Computed values

crystal	method	remark	migration activation energy E_m of the H interstitial along [001] [eV]	migration activation energy E_m of the H interstitial along [1-20] [eV]
H grain-boundary diffusion in fcc Ir along the Σ5 (210)[001] symmetric tilt boundary	PBEsol	the same calculation in r2SCAN missed its lab check	0.52	0.60